With transition-state theory on r2SCAN+rVV10, we obtain for the reaction NH2* → NH* + H* (decomposition of an adsorbed fragment; the group's H moves to a surface N atom that is three or more bonds from its site, and its N atom bonds to a surface Ga atom that is two bonds from its site) at two bonded surface atoms (Ga-NH2 and N-H) on otherwise clean (11-20)-oriented GaN surface (in-plane supercell area 1.14 nm²) (remark: this method missed its lab check on barriers) a log10 of the rate constant of crossing the barrier in s⁻¹ (700 °C) of 4.1, a log10 of the rate constant of crossing the barrier in s⁻¹ (900 °C) of 5.5 and a log10 of the rate constant of crossing the barrier in s⁻¹ (1100 °C) of 6.6.
With transition-state theory on rev-vdW-DF2//r2SCAN+rVV10, we obtain for the reaction RuCp2 → Ru(C5H5)* + C5H5* (dissociative adsorption) on bare Ta(110) (1.23 nm² cell) (remark: r2SCAN+rVV10 missed its lab check on barriers; a higher saddle may lie on the way; the saddle covers only a later part of the step) a log10 of the rate constant of crossing the barrier in s⁻¹ (from an intermediate, 100 °C) of 8.1, a log10 of the rate constant of crossing the barrier in s⁻¹ (from an intermediate, 200 °C) of 9.2, a log10 of the rate constant of crossing the barrier in s⁻¹ (from an intermediate, 300 °C) of 9.9 and a log10 of the rate constant of crossing the barrier in s⁻¹ (from an intermediate, 400 °C) of 10.4.
With transition-state theory on HSE06-D3(BJ)//r2SCAN+rVV10, we obtain for the reaction N-Hf(NEtMe)3* + N2H4 → N-Hf(NEtMe)2(NHNH2)* + HNEtMe (co-reactant's ligand exchange; following N-H* + Hf(NEtMe)4 → N-Hf(NEtMe)3* + HNEtMe; the grafted Hf is bonded to one NH and one NH2 of the surface) on β-Si3N4(0001) terminated with 6.0 NH2 and 6.0 NH groups per nm² (in-plane supercell area 1.50 nm²) (remark: r2SCAN+rVV10 missed its lab check on barriers; a higher saddle may lie on the way) a log10 of the rate constant of crossing the barrier in s⁻¹ (from the adsorbed state, 100 °C) of 0.2, a log10 of the rate constant of crossing the barrier in s⁻¹ (from the adsorbed state, 200 °C) of 2.9, a log10 of the rate constant of crossing the barrier in s⁻¹ (from the adsorbed state, 300 °C) of 4.7 and a log10 of the rate constant of crossing the barrier in s⁻¹ (from the adsorbed state, 400 °C) of 6.0.
Calculations on the reaction Si (second layer) + Ge (top layer) → Si (top layer) + Ge (second layer) (direct exchange between the top two layers; the two bonded atoms swap places directly, with no adatom or vacancy to help) on Ge(001)-(2×1):Cl (in-plane supercell area 2.56 nm²) with transition-state theory on RPBE//r2SCAN+rVV10 (remark: not checked against measurements) yield a log10 of the rate constant of crossing the barrier in s⁻¹ (300 °C) of -6.7, a log10 of the rate constant of crossing the barrier in s⁻¹ (400 °C) of -3.7 and a log10 of the rate constant of crossing the barrier in s⁻¹ (500 °C) of -1.4.
With transition-state theory on r2SCAN+rVV10, we obtain for the etch step (*O)SiF3 + HF(g) + HF(g) → *OH + HF(g) + SiF4(g) (HF breaking the last Si-O back bond, with a second HF as the proton's relay; once the site has reacted with 2 HF) on α-cristobalite SiO2(101) with a surface F concentration of 4.9 × 10¹⁴ atoms/cm² (A_cell = 1.63 nm²) (remark: this method missed its lab check on barriers; a lower adsorbed state, with the proton already passed, may exist) a log10 of the rate constant of crossing the barrier in s⁻¹ (from the adsorbed state, 25 °C) of -7.8, a log10 of the rate constant of crossing the barrier in s⁻¹ (from the adsorbed state, 250 °C) of 0.6 and a log10 of the rate constant of crossing the barrier in s⁻¹ (from the adsorbed state, 600 °C) of 5.0.
Calculations on the reaction Mg(C5H5)2(g) + H* → MgC5H5* + C5H6(g) (exchange with a surface group; the molecule's C atom bonds to the surface group's H atom, and the rest of the molecule stays on the surface) at a surface Al atom on AlN (0001) face covered with adsorbed hydrogen (H adatoms at 0.75 per surface atom, 1.00 nm² cell) with transition-state theory on rev-vdW-DF2//r2SCAN+rVV10 (remark: not checked against measurements; the products lie above the transition state) yield a log10 of the rate constant of crossing the barrier in s⁻¹ (from an intermediate, 1100 °C) of 5.8, a log10 of the rate constant of crossing the barrier in s⁻¹ (from an intermediate, 1350 °C) of 7.0 and a log10 of the rate constant of crossing the barrier in s⁻¹ (from an intermediate, 1600 °C) of 7.8.
Calculations on the reaction C5H5* + H* → CpH (ligand's removal by adsorbed hydrogen; following CpH → C5H5* + H*) on clean molybdenum (110) surface (in-plane supercell area 1.12 nm²) with transition-state theory on RPBE//r2SCAN+rVV10 (remark: not checked against measurements; the products lie above the transition state) yield a log10 of the rate constant of crossing the barrier in s⁻¹ (100 °C) of 0.7, a log10 of the rate constant of crossing the barrier in s⁻¹ (200 °C) of 3.4, a log10 of the rate constant of crossing the barrier in s⁻¹ (300 °C) of 5.1 and a log10 of the rate constant of crossing the barrier in s⁻¹ (400 °C) of 6.3.
Calculations on the reaction N-H* + Hf(NEtMe)4 → N-Hf(NEtMe)3* + HNEtMe (first ligand exchange) on Si(100)-(2×1), with one NH2 and one H on each dimer, and every NH2 on the same side of the row (1.18 nm² cell) with transition-state theory on ωB97M-V//r2SCAN+rVV10 (remark: r2SCAN+rVV10 missed its lab check on barriers; crowded by its periodic images) yield a log10 of the rate constant of crossing the barrier in s⁻¹ (from the adsorbed state, 100 °C) of 7.5, a log10 of the rate constant of crossing the barrier in s⁻¹ (from the adsorbed state, 200 °C) of 8.5, a log10 of the rate constant of crossing the barrier in s⁻¹ (from the adsorbed state, 300 °C) of 9.3 and a log10 of the rate constant of crossing the barrier in s⁻¹ (from the adsorbed state, 400 °C) of 9.8.
With transition-state theory on r2SCAN+rVV10, we obtain for the reaction AsH2C(CH3)3(g) → AsHC(CH3)3* + H* (dissociative adsorption) at neighbouring atoms of two dimers in one row (bare Ge and bare Ge) on unpassivated, adsorbate-free Ge(001) surface, 2×1 (in-plane supercell area 2.56 nm²) (remark: this method missed its lab check on barriers) a log10 of the rate constant of crossing the barrier in s⁻¹ (from the adsorbed state, 300 °C) of 8.3, a log10 of the rate constant of crossing the barrier in s⁻¹ (from the adsorbed state, 400 °C) of 9.0 and a log10 of the rate constant of crossing the barrier in s⁻¹ (from the adsorbed state, 500 °C) of 9.5.
Calculations on the reaction O-Zr(NMe2)3* → O-Zr(NMe2)(NMeCH2)* + HNMe2 (hydrogen transfer between ligands; following O-H* + Zr(NMe2)4 → O-Zr(NMe2)3* + HNMe2; the grafted Zr is bonded to two O of the surface) on hydroxylated monoclinic ZrO2(-111), with 4.5 bridging OH per nm² (1.33 nm² cell) with transition-state theory on ωB97M-V//r2SCAN+rVV10 (remark: not checked against measurements; the products lie above the transition state) yield a log10 of the rate constant of crossing the barrier in s⁻¹ (100 °C) of -9.8, a log10 of the rate constant of crossing the barrier in s⁻¹ (200 °C) of -5.1, a log10 of the rate constant of crossing the barrier in s⁻¹ (300 °C) of -2.0 and a log10 of the rate constant of crossing the barrier in s⁻¹ (400 °C) of 0.2.
Calculations on the reaction H* + H* → H2(g) (recombinative desorption) at the two atoms of one dimer (Si-H and Si-H) on otherwise clean Si0.25Ge0.75(001)-(2×1) strained to the Si lattice constant (−3.0%) (in-plane supercell area 2.36 nm²) with transition-state theory on HSE06-D3(BJ)//r2SCAN+rVV10 (remark: r2SCAN+rVV10 missed its lab check on barriers; one random arrangement of the alloy) yield a log10 of the rate constant of crossing the barrier in s⁻¹ (300 °C) of -7.1, a log10 of the rate constant of crossing the barrier in s⁻¹ (400 °C) of -4.1 and a log10 of the rate constant of crossing the barrier in s⁻¹ (500 °C) of -1.8.
Calculations on the reaction O-H* + InCl3 → O-InCl2* + HCl (first ligand exchange) on rutile SnO2(110), hydroxylated with 4.7 terminal OH/nm² and 4.7 bridging OH/nm² (in-plane supercell area 1.29 nm²) with transition-state theory on r2SCAN+rVV10 (remark: this method missed its lab check on barriers; other bonds change too; sensitive to the slab's thickness; the products lie above the transition state) yield a log10 of the rate constant of crossing the barrier in s⁻¹ (from the adsorbed state, 100 °C) of -0.6, a log10 of the rate constant of crossing the barrier in s⁻¹ (from the adsorbed state, 200 °C) of 2.2, a log10 of the rate constant of crossing the barrier in s⁻¹ (from the adsorbed state, 300 °C) of 4.0 and a log10 of the rate constant of crossing the barrier in s⁻¹ (from the adsorbed state, 400 °C) of 5.3.
With transition-state theory on r2SCAN+rVV10, we obtain for the reaction Ge2H6(g) → GeH3* + GeH3* (dissociative adsorption; GeH3 goes to the Ge atom and GeH3 to the Si atom) at the two atoms of one dimer (bare Si and bare Ge) on otherwise H-terminated Si0.75Ge0.25(001)-(2×1), coherently strained to Si (−1.0% strain) (in-plane supercell area 2.36 nm²) (remark: this method missed its lab check on barriers; one random arrangement of the alloy) a log10 of the rate constant of crossing the barrier in s⁻¹ (from the adsorbed state, 800 °C) of 9.1 and a log10 of the rate constant of crossing the barrier in s⁻¹ (from the adsorbed state, 1000 °C) of 9.6.
With transition-state theory on HSE06-D3(BJ)//r2SCAN+rVV10, we obtain for the reaction Si2H6(g) → Si2H5* + H* (dissociative adsorption) at the two atoms of one dimer (bare Si and bare Si) on clean silicon (001) 2×1 surface with one arsenic atom just beneath the site (in-plane supercell area 2.36 nm²) (remark: r2SCAN+rVV10 missed its lab check on barriers; a lower path may exist; its electronic state is in doubt) a log10 of the rate constant of crossing the barrier in s⁻¹ (from the adsorbed state, 800 °C) of 10.1 and a log10 of the rate constant of crossing the barrier in s⁻¹ (from the adsorbed state, 1000 °C) of 10.4.
With transition-state theory on rev-vdW-DF2//r2SCAN+rVV10, we obtain for the etch step *Pt + *Cl → PtCl(g) (the Pt is an adatom, and takes Cl from the terrace) on Pt(111) with 0.9 Cl/nm² on the terrace (1.07 nm² slab cell) (remark: not checked against measurements; its electronic state is in doubt; the products lie above the transition state; the saddle may be that of another motion) a log10 of the rate constant of crossing the barrier in s⁻¹ (25 °C) of 10.8, a log10 of the rate constant of crossing the barrier in s⁻¹ (250 °C) of 11.8 and a log10 of the rate constant of crossing the barrier in s⁻¹ (600 °C) of 12.3.
With transition-state theory on HSE06-D3(BJ)//r2SCAN+rVV10, we obtain for the reaction SiH2Cl2(g) → SiH2Cl* + Cl* (dissociative adsorption; SiH2Cl goes to the Si atom and Cl to the Ga atom) at the two atoms of one dimer (bare Si and bare Ga) on otherwise hydrogen-covered silicon (001)-(2×1) surface (in-plane supercell area 2.36 nm²) (remark: r2SCAN+rVV10 missed its lab check on barriers) a log10 of the rate constant of crossing the barrier in s⁻¹ (from the adsorbed state, 800 °C) of 10.1 and a log10 of the rate constant of crossing the barrier in s⁻¹ (from the adsorbed state, 1000 °C) of 10.4.
With transition-state theory on r2SCAN+rVV10, we obtain for the reaction O-H* + HfCl4 → O-HfCl3* + HCl (first ligand exchange) on hydroxylated MgO(111) whose bridging OH density is 13.1 nm⁻² (in-plane supercell area 0.91 nm²) (remark: this method missed its lab check on barriers) a log10 of the rate constant of crossing the barrier in s⁻¹ (from the adsorbed state, 100 °C) of 8.1, a log10 of the rate constant of crossing the barrier in s⁻¹ (from the adsorbed state, 200 °C) of 9.2, a log10 of the rate constant of crossing the barrier in s⁻¹ (from the adsorbed state, 300 °C) of 9.9 and a log10 of the rate constant of crossing the barrier in s⁻¹ (from the adsorbed state, 400 °C) of 10.4.
With transition-state theory on rev-vdW-DF2//r2SCAN+rVV10, we obtain for the reaction O-H* + MoO2Cl2 → O-MoO2Cl* + HCl (first ligand exchange) on TiN(111), with a full layer of O in the places of the next N, and H on one O in three (in-plane supercell area 0.93 nm²) (remark: r2SCAN+rVV10 missed its lab check on barriers; the path was followed in a higher electronic state) a log10 of the rate constant of crossing the barrier in s⁻¹ (from the adsorbed state, 400 °C) of 7.5.
Calculations on the reaction SiH3* → SiH2* + H* (decomposition of an adsorbed fragment; the group's H moves to a surface C atom that is bonded to its site) at two bonded surface atoms (Si-SiH3 and bare C) on otherwise H-covered 4H-SiC(11-20) (1.07 nm² cell) with transition-state theory on rev-vdW-DF2//r2SCAN+rVV10 (remark: r2SCAN+rVV10 missed its lab check on barriers) yield a log10 of the rate constant of crossing the barrier in s⁻¹ (1100 °C) of 9.2, a log10 of the rate constant of crossing the barrier in s⁻¹ (1350 °C) of 9.8 and a log10 of the rate constant of crossing the barrier in s⁻¹ (1600 °C) of 10.2.
Calculations on the reaction F* + SiF3* → SiF4 (ligand's removal by a reducing agent's fragment; following SiF4 → SiF3* + F*; the grafted Si is bonded to one Ir of the surface) on clean iridium (111) surface (in-plane supercell area 1.02 nm²) with transition-state theory on RPBE//r2SCAN+rVV10 (remark: not checked against measurements) yield a log10 of the rate constant of crossing the barrier in s⁻¹ (100 °C) of 6.7, a log10 of the rate constant of crossing the barrier in s⁻¹ (200 °C) of 7.9, a log10 of the rate constant of crossing the barrier in s⁻¹ (300 °C) of 8.7 and a log10 of the rate constant of crossing the barrier in s⁻¹ (400 °C) of 9.3.
With transition-state theory on r2SCAN+rVV10, we obtain for the reaction RuCp2 → Ru(C5H5)* + C5H5* (dissociative adsorption) on clean rhodium (111) surface (in-plane supercell area 0.99 nm²) (remark: this method missed its lab check on barriers; a barrierless path may exist; a higher saddle may lie on the way; a lower path may exist; crowded by its periodic images; r2SCAN+rVV10's magnetism here may be an artefact; the saddle covers only a later part of the step; the saddle may be that of another motion) a log10 of the rate constant of crossing the barrier in s⁻¹ (from the start of the path, 100 °C) of 11.7, a log10 of the rate constant of crossing the barrier in s⁻¹ (from the start of the path, 200 °C) of 11.9, a log10 of the rate constant of crossing the barrier in s⁻¹ (from the start of the path, 300 °C) of 12.1 and a log10 of the rate constant of crossing the barrier in s⁻¹ (from the start of the path, 400 °C) of 12.2.
Calculations on the reaction Bi (second layer) + Si (top layer) → Bi (top layer) + Si (second layer) (direct exchange between the top two layers; the two bonded atoms swap places directly, with no adatom or vacancy to help) on clean Si(001)-2×1, strained by −1.5% in its plane (2.29 nm² cell) with transition-state theory on RPBE//r2SCAN+rVV10 (remark: not checked against measurements) yield a log10 of the rate constant of crossing the barrier in s⁻¹ (from an intermediate, 400 °C) of 10.2, a log10 of the rate constant of crossing the barrier in s⁻¹ (from an intermediate, 600 °C) of 10.9, a log10 of the rate constant of crossing the barrier in s⁻¹ (from an intermediate, 800 °C) of 11.4 and a log10 of the rate constant of crossing the barrier in s⁻¹ (from an intermediate, 1000 °C) of 11.7.
Calculations on the reaction MoCl4* → MoCl3* + Cl* (further dissociation; following MoCl5 → MoCl4* + Cl*; the grafted Mo is bonded to three Cu of the surface) on bare Cu(111) (0.88 nm² cell) with transition-state theory on RPBE//r2SCAN+rVV10 (remark: not checked against measurements; a lower path may exist; the saddle may be that of another motion) yield a log10 of the rate constant of crossing the barrier in s⁻¹ (100 °C) of 7.8, a log10 of the rate constant of crossing the barrier in s⁻¹ (200 °C) of 8.9, a log10 of the rate constant of crossing the barrier in s⁻¹ (300 °C) of 9.6 and a log10 of the rate constant of crossing the barrier in s⁻¹ (400 °C) of 10.1.